Computed values

Q: What does HSE06 at r2SCAN's lattice give for O_N–Ti_Al in wurtzite aluminium nitride (q = -1, point group C1)?
A: The mean distance from O to 2 Al neighbours (for the defect's O) is 1.823 Å.